LuRhF6 (space group R-3, #148) | rev-vdW-DF2 | formation energy from the elements: -2.78 eV/atom
CsAu2RhCl6 (space group R-3, #148) | MACE-MPA-0 (machine-learned potential) | formation energy from the elements: -0.76 eV/atom
Ga2Al2P3As (space group P3m1, #156) | PET-OMat-S (machine-learned potential) | formation energy from the elements: -0.49 eV/atom
Ti2Os (space group P-3m1, #164) | DFT (PBEsol) | formation energy from the elements: -0.48 eV/atom
AlPOTeSe2 (space group P1) | DFT-LDA (remark: doubtful: it includes the strain energy of another functional's geometry) | formation energy from the elements: -0.79 eV/atom
Al2TaC3 (space group P-3m1, #164) | r2SCAN meta-GGA | formation energy from the elements: -0.04 eV/atom
Cs2SiCl6 (space group Fm-3m, #225) | PET-MAD-S 1.6 (machine-learned potential) | formation energy from the elements: -1.81 eV/atom
Cs2SeN2 (space group R-3m, #166) | r2SCAN meta-GGA | formation energy from the elements: -0.79 eV/atom
BaCaCu4In2 (space group Pmm2) | SevenNet-l3i5 (machine-learned potential) | formation energy from the elements: -0.17 eV/atom
Al4AsSb3 (space group Pmm2, #25) | OFR2 | formation energy from the elements: -0.28 eV/atom
MgPt2 (space group P-62m, #189) | DFT (PBEsol) | formation energy from the elements: -0.56 eV/atom
Na2CdPb (space group F-43m, #216) | DFT-LDA | formation energy from the elements: -0.19 eV/atom
Sb4TeSe5 (space group Cm, #8) | BEEF-vdW | formation energy from the elements: -0.24 eV/atom
Cs2SrPb2Se4 (space group C2/m, #12) | DFT (PBEsol) | formation energy from the elements: -1.07 eV/atom
Hf6Ga2C (space group P4/mmm) | r2SCAN meta-GGA | formation energy from the elements: -0.42 eV/atom
K3NaN4Cl2 (space group Cm) | PET-MAD-S 1.6 (machine-learned potential) | formation energy from the elements: -0.99 eV/atom